Simulation summary

We ran the study of a molecule's splitting in DFT (r²SCAN, on a path from the gas that only a learned potential relaxed) on tetragonal tungsten disilicide (110) (remark: on (110)) and found that its dissociative adsorption barrier of gas-phase CO2 (r2SCAN) is 0.00 eV.